With rev-vdW-DF2, we obtain for solid Mo(C5H5)(allyl)(CO)2 (molecular crystal, space group P21/c, 8 formula units per primitive cell, hypothetical packing copied from the Cr analogue, an ordered model of a disordered crystal) a lowest optical phonon wavenumber at Γ of 11 cm-1.